{"formula": "adsorbed In monomer at a type-B step (triangular microfacet) on Ir(111)", "xc": "PBEsol", "remark": "the same calculation in r2SCAN+rVV10 missed its lab check on metal adatoms", "adatom binding energy at the foot of the step, relative to the free atom (negative if bound) [eV]": -4.488}